crystal  space group  system  functional  result
Pd4SiGe3  No. 107  -2.4% uniaxial strain along [100]  MACE-MPA-0 (machine-learned potential)  volume 15.3 Å³/atom
BiGaN2  P4/mmm  -  PET-MAD-S 1.6 (machine-learned potential)  lowest optical phonon at the zone centre (negative if imaginary) -284.1 cm⁻¹